Relaxed structures from a DFT study of Cr at the Σ5 (310)[001] symmetric tilt grain boundary in fcc Ir

They can include metastable forms and reference structures, such as a clean host or a free molecule. Learned potentials proposed many of the starting structures, and made any amorphous part.

A periodic cell (CrIr175, net moment 1.4 μB), relaxed in r2SCAN with the first 24 atoms held:
176
Lattice="7.69 6.0794 0 -7.69 6.0794 0 0 0 27.5599" pbc="T T T"
Ir -0.961 2.527 0.591
Ir 2.884 2.526 0.591
Ir -0.961 8.606 0.591
Ir 2.884 8.606 0.591
Ir -6.729 6.672 1.089
Ir -2.884 6.672 1.089
Ir 0.961 6.672 1.089
Ir 4.806 6.672 1.089
Ir -4.806 4.866 1.811
Ir -0.961 4.866 1.811
Ir 2.884 4.866 1.811
Ir -0.961 10.945 1.811
Ir -0.961 1.826 25.749
Ir -4.806 7.905 25.749
Ir -0.961 7.905 25.749
Ir 2.884 7.905 25.749
Ir -2.884 3.633 26.471
Ir 0.961 3.632 26.471
Ir -2.884 9.712 26.471
Ir 0.961 9.712 26.471
Ir -4.806 5.566 26.968
Ir -0.961 5.566 26.968
Ir 2.884 5.566 26.968
Ir 6.729 5.566 26.968
Ir -2.883 3.02 2.316
Ir 0.962 3.019 2.316
Ir -2.883 9.098 2.318
Ir 0.962 9.099 2.316
Ir -0.962 1.225 2.915
Ir -4.806 7.305 2.915
Ir -0.962 7.305 2.915
Ir 2.885 7.304 2.915
Ir -6.731 5.453 3.541
Ir -2.885 5.453 3.541
Ir 0.96 5.453 3.541
Ir 4.804 5.451 3.544
Ir -0.963 3.642 4.189
Ir 2.88 3.641 4.19
Ir -0.962 9.72 4.19
Ir 2.881 9.721 4.189
Ir 0.96 1.83 4.758
Ir -2.885 7.91 4.76
Ir 0.96 7.909 4.758
Ir 4.805 7.91 4.758
Ir -4.807 6.08 5.361
Ir -0.963 6.08 5.361
Ir 2.883 6.079 5.361
Ir 6.727 6.079 5.361
Ir -2.885 4.265 5.981
Ir 0.958 4.264 5.981
Ir 4.804 4.264 5.99
Ir 0.961 10.344 5.981
Ir -0.963 2.425 6.607
Ir 2.882 2.424 6.609
Ir -0.964 8.503 6.609
Ir 2.882 8.504 6.607
Ir -6.73 6.71 7.176
Ir -2.886 6.707 7.181
Ir 0.957 6.709 7.176
Ir 4.804 6.71 7.178
Ir -4.807 4.87 7.809
Ir -0.964 4.87 7.809
Ir 2.876 4.869 7.809
Ir -0.958 10.948 7.809
Ir -2.887 3.056 8.425
Ir 0.958 3.05 8.427
Ir -2.887 9.141 8.418
Ir 0.958 9.13 8.427
Ir -0.963 1.224 9.026
Ir -4.807 7.301 9.036
Ir -0.966 7.3 9.037
Ir 2.88 7.303 9.026
Ir -6.734 5.491 9.589
Ir -2.886 5.495 9.609
Ir 0.963 5.49 9.589
Ir 4.804 5.494 9.6
Ir -0.969 3.683 10.248
Ir 2.876 3.674 10.249
Ir -0.959 9.753 10.248
Ir 2.886 9.762 10.248
Ir 0.961 1.829 10.87
Ir -2.888 7.902 10.881
Ir 0.952 7.908 10.87
Ir 4.802 7.894 10.861
Ir -4.787 6.112 11.505
Ir -0.992 6.112 11.506
Ir 2.873 6.115 11.468
Ir 6.73 6.114 11.468
Ir -2.889 4.278 11.974
Ir 0.941 4.273 11.974
Ir 4.801 4.258 11.971
Ir 0.971 10.352 11.974
Ir -0.967 2.453 12.688
Ir 2.884 2.461 12.688
Ir -0.969 8.541 12.689
Ir 2.881 8.532 12.688
Ir -6.726 6.609 13.189
Cr -2.889 6.625 13.2
Ir 0.952 6.609 13.189
Ir 4.803 6.597 13.187
Ir 0.959 3.535 14.37
Ir -2.884 3.554 14.365
Ir -2.885 9.597 14.365
Ir 0.962 9.615 14.37
Ir -4.817 5.461 14.862
Ir -0.955 5.461 14.862
Ir 2.882 5.461 14.857
Ir 6.726 5.462 14.857
Ir 0.954 1.198 15.594
Ir -2.887 7.247 15.555
Ir 0.961 7.277 15.594
Ir 4.802 7.276 15.589
Ir -0.967 3.043 16.09
Ir 2.882 3.039 16.087
Ir -0.966 9.119 16.087
Ir 2.884 9.122 16.091
Ir -2.887 4.844 16.686
Ir 0.964 4.838 16.695
Ir 4.803 4.835 16.684
Ir 0.953 10.918 16.695
Ir -4.809 6.691 17.307
Ir -0.964 6.69 17.308
Ir 2.883 6.694 17.317
Ir 6.725 6.693 17.317
Ir -2.884 2.424 17.966
Ir 0.961 2.424 17.965
Ir -2.884 8.509 17.966
Ir 0.961 8.504 17.965
Ir -4.807 4.24 18.531
Ir -0.965 4.24 18.531
Ir 2.878 4.239 18.525
Ir -0.961 10.318 18.526
Ir -6.732 6.071 19.138
Ir -2.886 6.074 19.133
Ir 0.959 6.071 19.138
Ir 4.803 6.069 19.136
Ir -0.962 1.808 19.754
Ir -4.808 7.886 19.753
Ir -0.961 7.886 19.753
Ir 2.883 7.887 19.754
Ir 0.958 3.65 20.382
Ir -2.886 3.652 20.381
Ir -2.885 9.728 20.372
Ir 0.96 9.729 20.381
Ir -4.807 5.447 20.952
Ir -0.962 5.447 20.953
Ir 2.882 5.445 20.952
Ir 6.729 5.445 20.952
Ir 0.96 1.21 21.58
Ir -2.886 7.289 21.579
Ir 0.96 7.289 21.58
Ir 4.804 7.289 21.578
Ir -0.962 3.026 22.199
Ir 2.883 3.026 22.2
Ir -0.96 9.106 22.2
Ir 2.884 9.106 22.199
Ir -2.884 4.858 22.802
Ir 0.96 4.858 22.802
Ir 4.806 4.856 22.797
Ir 0.961 10.938 22.802
Ir -4.808 6.672 23.371
Ir -0.963 6.672 23.371
Ir 2.883 6.671 23.371
Ir 6.726 6.671 23.37
Ir -2.884 2.404 24.018
Ir 0.961 2.405 24.018
Ir -2.884 8.484 24.018
Ir 0.961 8.484 24.018
Ir -4.806 4.259 24.645
Ir -0.96 4.258 24.644
Ir 2.885 4.259 24.644
Ir -0.961 10.338 24.644
Ir -6.728 6.053 25.243
Ir -2.883 6.054 25.243
Ir 0.962 6.053 25.243
Ir 4.807 6.054 25.243

A slab (CrIr175, net moment 1.5 μB), relaxed in r2SCAN with the first 24 atoms held:
176
Lattice="7.69 6.0794 0 -7.69 6.0794 0 0 0 39.18" pbc="T T F"
Ir -0.961 1.838 17.777
Ir -4.806 7.916 17.777
Ir -0.96 7.917 17.777
Ir 2.884 7.917 17.777
Ir -2.883 3.642 18.5
Ir 0.962 3.641 18.5
Ir -2.883 9.721 18.5
Ir 0.962 9.721 18.5
Ir -4.806 5.579 18.999
Ir -0.961 5.579 18.999
Ir 2.884 5.579 18.999
Ir 6.73 5.579 18.999
Ir -0.961 2.539 20.18
Ir 2.884 2.539 20.18
Ir -0.96 8.618 20.18
Ir 2.884 8.618 20.18
Ir -6.728 6.681 20.678
Ir -2.883 6.681 20.678
Ir 0.962 6.681 20.678
Ir 4.807 6.681 20.678
Ir -4.806 4.878 21.401
Ir -0.961 4.878 21.401
Ir 2.884 4.877 21.401
Ir -0.96 10.957 21.401
Ir -2.888 3.672 6.489
Ir 0.957 3.672 6.49
Ir -2.888 9.752 6.49
Ir 0.957 9.752 6.49
Ir -4.81 5.445 7.029
Ir -0.965 5.445 7.029
Ir 2.88 5.445 7.029
Ir 6.725 5.445 7.029
Ir 0.959 1.214 7.559
Ir -2.886 7.293 7.559
Ir 0.959 7.293 7.559
Ir 4.804 7.293 7.559
Ir -0.965 3.026 8.088
Ir 2.88 3.026 8.088
Ir -0.965 9.106 8.088
Ir 2.88 9.106 8.088
Ir -2.885 4.9 8.759
Ir 0.96 4.899 8.759
Ir 4.805 4.9 8.759
Ir 0.96 10.979 8.759
Ir -4.807 6.736 9.355
Ir -0.962 6.736 9.355
Ir 2.883 6.736 9.355
Ir 6.728 6.736 9.355
Ir -2.885 2.44 9.96
Ir 0.96 2.44 9.96
Ir -2.885 8.519 9.96
Ir 0.96 8.519 9.96
Ir -4.807 4.262 10.563
Ir -0.962 4.262 10.563
Ir 2.883 4.262 10.563
Ir -0.962 10.342 10.563
Ir -6.73 6.092 11.166
Ir -2.885 6.092 11.166
Ir 0.96 6.092 11.166
Ir 4.805 6.092 11.166
Ir -0.963 1.833 11.796
Ir -4.808 7.913 11.796
Ir -0.963 7.913 11.796
Ir 2.882 7.913 11.796
Ir -2.885 3.655 12.393
Ir 0.96 3.655 12.393
Ir -2.885 9.735 12.393
Ir 0.96 9.735 12.393
Ir -4.806 5.466 12.983
Ir -0.961 5.466 12.983
Ir 2.884 5.466 12.983
Ir 6.728 5.466 12.983
Ir 0.96 1.23 13.616
Ir -2.885 7.309 13.616
Ir 0.96 7.309 13.616
Ir 4.805 7.309 13.616
Ir -0.962 3.044 14.23
Ir 2.883 3.044 14.23
Ir -0.962 9.124 14.23
Ir 2.883 9.124 14.23
Ir -2.885 4.872 14.826
Ir 0.96 4.872 14.826
Ir 4.805 4.872 14.826
Ir 0.96 10.952 14.826
Ir -4.806 6.686 15.397
Ir -0.961 6.686 15.398
Ir 2.884 6.686 15.398
Ir 6.729 6.685 15.397
Ir -2.884 2.422 16.051
Ir 0.961 2.422 16.051
Ir -2.884 8.502 16.051
Ir 0.961 8.502 16.051
Ir -4.805 4.273 16.672
Ir -0.961 4.273 16.672
Ir 2.885 4.273 16.672
Ir -0.961 10.353 16.672
Ir -6.729 6.066 17.274
Ir -2.884 6.066 17.274
Ir 0.961 6.066 17.274
Ir 4.806 6.066 17.275
Ir -2.884 3.027 21.904
Ir 0.961 3.027 21.902
Ir -2.884 9.106 21.905
Ir 0.961 9.107 21.902
Ir -0.961 1.233 22.506
Ir -4.806 7.314 22.506
Ir -0.96 7.314 22.506
Ir 2.885 7.312 22.506
Ir -6.728 5.462 23.126
Ir -2.884 5.463 23.126
Ir 0.96 5.462 23.126
Ir 4.806 5.46 23.136
Ir -0.961 3.647 23.78
Ir 2.883 3.646 23.781
Ir -0.961 9.726 23.781
Ir 2.884 9.725 23.779
Ir 0.961 1.833 24.349
Ir 0.959 7.912 24.349
Ir -2.885 7.912 24.353
Ir 4.805 7.913 24.351
Ir -0.963 6.085 24.95
Ir -4.806 6.085 24.95
Ir 2.879 6.085 24.951
Ir 6.731 6.086 24.95
Ir -2.885 4.272 25.562
Ir 0.962 4.267 25.562
Ir 4.806 4.272 25.561
Ir 0.96 10.347 25.563
Ir -0.961 2.428 26.192
Ir 2.885 2.426 26.199
Ir -0.962 8.505 26.199
Ir 2.883 8.507 26.191
Ir -6.735 6.695 26.777
Ir -2.884 6.699 26.792
Ir 0.966 6.695 26.777
Ir 4.805 6.694 26.786
Ir -4.805 4.874 27.382
Ir -0.965 4.874 27.381
Ir 2.88 4.87 27.385
Ir -0.96 10.949 27.385
Ir -2.885 3.048 28.006
Ir 0.962 3.054 28.01
Ir -2.885 9.12 28.024
Ir 0.958 9.133 28.01
Ir -0.959 1.22 28.612
Ir -4.792 7.304 28.626
Ir -0.977 7.304 28.627
Ir 2.879 7.299 28.612
Ir -6.721 5.487 29.209
Ir -2.886 5.499 29.23
Ir 0.951 5.486 29.21
Ir 4.805 5.469 29.218
Ir -0.957 3.698 29.817
Ir 2.899 3.682 29.821
Ir -0.977 9.761 29.821
Ir 2.877 9.777 29.818
Ir 0.972 1.863 30.42
Cr -2.886 7.922 30.446
Ir 0.948 7.943 30.42
Ir 4.805 7.941 30.407
Ir -4.8 6.076 31.068
Ir -0.972 6.075 31.069
Ir 2.885 6.063 31.081
Ir 6.723 6.062 31.082
Ir 4.805 4.239 31.602
Ir -2.886 4.26 31.602
Ir 0.969 4.253 31.617
Ir 0.948 10.332 31.617
Ir -0.962 2.405 32.138
Ir 2.912 2.406 32.12
Ir -0.997 8.485 32.12
Ir 2.88 8.483 32.139
Ir -6.73 6.698 32.681
Ir 0.957 6.698 32.681
Ir 4.803 6.73 32.684
Ir -2.887 6.758 32.653

A slab (CrIr175, net moment 0.9 μB), relaxed in r2SCAN with the first 24 atoms held:
176
Lattice="7.69 6.0794 0 -7.69 6.0794 0 0 0 39.18" pbc="T T F"
Ir -0.961 1.838 17.777
Ir -4.806 7.916 17.777
Ir -0.96 7.917 17.777
Ir 2.884 7.917 17.777
Ir -2.883 3.642 18.5
Ir 0.962 3.641 18.5
Ir -2.883 9.721 18.5
Ir 0.962 9.721 18.5
Ir -4.806 5.579 18.999
Ir -0.961 5.579 18.999
Ir 2.884 5.579 18.999
Ir 6.73 5.579 18.999
Ir -0.961 2.539 20.18
Ir 2.884 2.539 20.18
Ir -0.96 8.618 20.18
Ir 2.884 8.618 20.18
Ir -6.728 6.681 20.678
Ir -2.883 6.681 20.678
Ir 0.962 6.681 20.678
Ir 4.807 6.681 20.678
Ir -4.806 4.878 21.401
Ir -0.961 4.878 21.401
Ir 2.884 4.877 21.401
Ir -0.96 10.957 21.401
Ir -2.888 3.672 6.49
Ir 0.957 3.672 6.49
Ir -2.888 9.751 6.49
Ir 0.957 9.751 6.49
Ir -4.81 5.445 7.03
Ir -0.965 5.445 7.03
Ir 2.88 5.445 7.03
Ir 6.725 5.445 7.03
Ir 0.959 1.214 7.559
Ir -2.886 7.293 7.559
Ir 0.959 7.293 7.559
Ir 4.804 7.293 7.559
Ir -0.965 3.026 8.088
Ir 2.88 3.026 8.089
Ir -0.965 9.106 8.088
Ir 2.88 9.106 8.088
Ir -2.885 4.899 8.76
Ir 0.96 4.899 8.76
Ir 4.805 4.899 8.76
Ir 0.96 10.979 8.76
Ir -4.807 6.736 9.355
Ir -0.962 6.736 9.355
Ir 2.883 6.736 9.355
Ir 6.728 6.736 9.355
Ir -2.885 2.44 9.961
Ir 0.96 2.44 9.961
Ir -2.885 8.519 9.961
Ir 0.96 8.519 9.961
Ir -4.807 4.262 10.563
Ir -0.962 4.262 10.563
Ir 2.883 4.262 10.563
Ir -0.962 10.341 10.563
Ir -6.73 6.092 11.166
Ir -2.885 6.092 11.166
Ir 0.96 6.092 11.166
Ir 4.805 6.092 11.166
Ir -0.963 1.833 11.796
Ir -4.808 7.913 11.796
Ir -0.963 7.913 11.796
Ir 2.882 7.913 11.796
Ir -2.885 3.655 12.393
Ir 0.96 3.655 12.393
Ir -2.885 9.735 12.393
Ir 0.96 9.735 12.393
Ir -4.806 5.466 12.983
Ir -0.961 5.466 12.983
Ir 2.884 5.466 12.983
Ir 6.728 5.466 12.984
Ir 0.96 1.23 13.616
Ir -2.885 7.309 13.616
Ir 0.96 7.309 13.616
Ir 4.805 7.309 13.616
Ir -0.962 3.044 14.23
Ir 2.883 3.044 14.23
Ir -0.962 9.124 14.23
Ir 2.883 9.124 14.23
Ir -2.885 4.872 14.826
Ir 0.96 4.872 14.827
Ir 4.805 4.872 14.827
Ir 0.96 10.951 14.826
Ir -4.806 6.686 15.397
Ir -0.961 6.686 15.398
Ir 2.884 6.686 15.398
Ir 6.729 6.685 15.398
Ir -2.884 2.422 16.051
Ir 0.961 2.422 16.051
Ir -2.884 8.502 16.051
Ir 0.961 8.502 16.051
Ir -4.806 4.273 16.672
Ir -0.961 4.273 16.672
Ir 2.885 4.273 16.672
Ir -0.961 10.352 16.672
Ir -6.729 6.066 17.274
Ir -2.884 6.066 17.275
Ir 0.961 6.066 17.275
Ir 4.806 6.066 17.275
Ir -2.884 3.026 21.905
Ir 0.961 3.026 21.905
Ir -2.883 9.107 21.904
Ir 0.961 9.107 21.904
Ir -0.961 1.234 22.511
Ir -4.805 7.313 22.506
Ir -0.961 7.312 22.506
Ir 2.884 7.312 22.506
Ir -6.73 5.462 23.128
Ir -2.885 5.462 23.126
Ir 0.962 5.462 23.127
Ir 4.807 5.462 23.127
Ir -0.961 3.647 23.779
Ir 2.885 3.647 23.779
Ir -0.961 9.726 23.783
Ir 2.882 9.726 23.779
Ir 0.965 1.834 24.356
Ir -2.884 7.913 24.353
Ir 0.96 7.913 24.353
Ir 4.8 7.913 24.356
Ir -0.962 6.085 24.949
Ir 6.728 6.088 24.944
Ir -4.808 6.081 24.95
Ir 2.885 6.081 24.95
Ir -2.884 4.269 25.559
Ir 0.961 4.269 25.559
Ir 4.808 4.269 25.567
Ir 0.959 10.348 25.568
Ir -0.961 2.424 26.195
Ir 2.88 2.425 26.187
Ir -0.961 8.509 26.2
Ir 2.889 8.504 26.187
Ir -6.73 6.69 26.787
Ir -2.883 6.696 26.784
Ir 0.958 6.696 26.784
Ir 4.806 6.689 26.788
Ir -4.808 4.875 27.383
Ir -0.962 4.865 27.376
Ir 2.883 4.875 27.383
Ir -0.962 10.935 27.409
Ir 0.963 3.05 28.01
Ir -2.889 3.05 28.011
Ir -2.876 9.133 28.021
Ir 0.952 9.133 28.021
Ir -0.962 1.21 28.614
Ir -4.797 7.307 28.61
Ir -0.963 7.319 28.611
Ir 2.873 7.307 28.611
Ir -6.744 5.462 29.219
Ir -2.884 5.482 29.217
Ir 0.959 5.482 29.216
Ir 4.82 5.461 29.22
Ir -0.962 3.695 29.817
Ir 2.894 3.698 29.82
Ir 2.872 9.778 29.82
Cr -0.961 9.759 29.854
Ir 0.963 1.857 30.413
Ir 4.803 7.936 30.413
Ir -2.862 7.957 30.406
Ir 0.936 7.957 30.406
Ir -4.822 6.059 31.086
Ir -0.964 6.086 31.083
Ir 2.894 6.059 31.086
Ir 6.726 6.056 31.054
Ir 4.825 4.249 31.602
Ir -2.889 4.255 31.612
Ir 0.961 4.255 31.611
Ir 0.938 10.329 31.602
Ir -0.964 2.411 32.141
Ir 2.882 2.395 32.138
Ir -0.964 8.511 32.12
Ir 2.88 8.474 32.137
Ir -6.752 6.716 32.683
Ir -2.904 6.71 32.676
Ir 0.976 6.711 32.677
Ir 4.823 6.715 32.683

A slab (CrIr175, net moment 1.7 μB), relaxed in r2SCAN with the first 24 atoms held:
176
Lattice="7.69 6.0794 0 -7.69 6.0794 0 0 0 39.18" pbc="T T F"
Ir -0.961 1.838 17.777
Ir -4.806 7.916 17.777
Ir -0.96 7.917 17.777
Ir 2.884 7.917 17.777
Ir -2.883 3.642 18.5
Ir 0.962 3.641 18.5
Ir -2.883 9.721 18.5
Ir 0.962 9.721 18.5
Ir -4.806 5.579 18.999
Ir -0.961 5.579 18.999
Ir 2.884 5.579 18.999
Ir 6.73 5.579 18.999
Ir -0.961 2.539 20.18
Ir 2.884 2.539 20.18
Ir -0.96 8.618 20.18
Ir 2.884 8.618 20.18
Ir -6.728 6.681 20.678
Ir -2.883 6.681 20.678
Ir 0.962 6.681 20.678
Ir 4.807 6.681 20.678
Ir -4.806 4.878 21.401
Ir -0.961 4.878 21.401
Ir 2.884 4.877 21.401
Ir -0.96 10.957 21.401
Ir -2.888 3.673 6.489
Ir 0.957 3.673 6.489
Ir -2.888 9.752 6.489
Ir 0.957 9.752 6.489
Ir -4.81 5.446 7.029
Ir -0.965 5.446 7.029
Ir 2.88 5.446 7.029
Ir 6.725 5.446 7.029
Ir 0.959 1.214 7.559
Ir -2.886 7.294 7.559
Ir 0.959 7.293 7.559
Ir 4.804 7.294 7.559
Ir -0.965 3.027 8.088
Ir 2.88 3.027 8.088
Ir -0.965 9.106 8.088
Ir 2.88 9.106 8.088
Ir -2.885 4.9 8.759
Ir 0.96 4.9 8.759
Ir 4.805 4.9 8.759
Ir 0.96 10.979 8.759
Ir -4.807 6.737 9.355
Ir -0.962 6.737 9.355
Ir 2.883 6.737 9.355
Ir 6.728 6.737 9.355
Ir -2.885 2.44 9.96
Ir 0.96 2.44 9.96
Ir -2.885 8.52 9.96
Ir 0.96 8.52 9.96
Ir -4.807 4.263 10.563
Ir -0.962 4.263 10.563
Ir 2.883 4.263 10.563
Ir -0.962 10.342 10.563
Ir -6.73 6.092 11.166
Ir -2.885 6.093 11.166
Ir 0.96 6.092 11.166
Ir 4.805 6.093 11.166
Ir -0.963 1.834 11.796
Ir -4.808 7.913 11.796
Ir -0.963 7.913 11.796
Ir 2.882 7.913 11.796
Ir -2.885 3.656 12.393
Ir 0.96 3.656 12.393
Ir -2.885 9.735 12.393
Ir 0.96 9.735 12.393
Ir -4.806 5.466 12.983
Ir -0.961 5.466 12.983
Ir 2.884 5.466 12.983
Ir 6.728 5.466 12.983
Ir 0.96 1.23 13.616
Ir -2.884 7.309 13.616
Ir 0.96 7.309 13.616
Ir 4.805 7.309 13.616
Ir -0.962 3.044 14.23
Ir 2.883 3.044 14.23
Ir -0.962 9.124 14.23
Ir 2.883 9.124 14.23
Ir -2.885 4.872 14.826
Ir 0.96 4.872 14.826
Ir 4.805 4.872 14.826
Ir 0.96 10.952 14.826
Ir -4.806 6.686 15.397
Ir -0.961 6.686 15.397
Ir 2.884 6.686 15.398
Ir 6.729 6.686 15.397
Ir -2.884 2.422 16.051
Ir 0.961 2.422 16.051
Ir -2.884 8.502 16.051
Ir 0.961 8.502 16.051
Ir -4.806 4.273 16.672
Ir -0.961 4.273 16.672
Ir 2.884 4.273 16.672
Ir -0.961 10.353 16.672
Ir -6.728 6.066 17.274
Ir -2.884 6.066 17.275
Ir 0.961 6.066 17.274
Ir 4.806 6.066 17.275
Ir -2.883 3.027 21.905
Ir 0.961 3.027 21.905
Ir -2.885 9.105 21.903
Ir 0.962 9.106 21.903
Ir -0.961 1.234 22.507
Ir -4.806 7.313 22.504
Ir -0.961 7.313 22.506
Ir 2.885 7.312 22.505
Ir -6.729 5.462 23.126
Ir -2.884 5.462 23.128
Ir 0.961 5.462 23.128
Ir 4.806 5.462 23.126
Ir -0.962 3.646 23.781
Ir 2.884 3.645 23.78
Ir -0.961 9.726 23.781
Ir 2.884 9.724 23.78
Ir 0.961 1.832 24.352
Ir -2.886 7.912 24.352
Ir 0.961 7.912 24.352
Ir 4.804 7.911 24.352
Ir -4.806 6.083 24.947
Ir -0.962 6.083 24.949
Ir 2.882 6.083 24.946
Ir 6.728 6.084 24.947
Ir -2.884 4.269 25.563
Ir 0.96 4.269 25.563
Ir 4.803 4.27 25.564
Ir 0.963 10.35 25.564
Ir -0.961 2.425 26.196
Ir 2.885 2.423 26.196
Ir -0.962 8.515 26.18
Ir 2.882 8.502 26.196
Ir -6.728 6.694 26.783
Ir -2.882 6.694 26.788
Ir 0.958 6.694 26.788
Ir 4.802 6.694 26.784
Ir -4.813 4.869 27.38
Ir -0.963 4.869 27.388
Ir 2.887 4.869 27.38
Ir -0.963 10.955 27.385
Ir -2.884 3.05 28.011
Ir 0.959 3.05 28.011
Ir -2.883 9.127 28.011
Ir 0.957 9.128 28.011
Ir -0.963 1.214 28.61
Ir -4.808 7.299 28.617
Ir -0.962 7.293 28.614
Ir 2.883 7.3 28.617
Ir -6.728 5.47 29.218
Ir -2.869 5.479 29.22
Ir 0.945 5.479 29.22
Ir 4.803 5.471 29.218
Ir -0.963 3.714 29.845
Ir 2.874 3.694 29.816
Ir -0.962 9.764 29.834
Ir 2.891 9.773 29.816
Ir 0.961 1.857 30.414
Ir -2.873 7.919 30.414
Ir 0.947 7.919 30.416
Ir 4.802 7.937 30.414
Cr -0.964 6.113 31.037
Ir -4.791 6.054 31.104
Ir 2.862 6.055 31.103
Ir 6.725 6.065 31.079
Ir 4.794 4.247 31.617
Ir -2.883 4.258 31.62
Ir 0.955 4.258 31.619
Ir 0.969 10.327 31.617
Ir -0.965 2.41 32.143
Ir 2.891 2.398 32.139
Ir -0.965 8.453 32.142
Ir 2.87 8.478 32.141
Ir -6.732 6.707 32.678
Ir -2.798 6.662 32.661
Ir 0.868 6.661 32.661
Ir 4.802 6.706 32.677
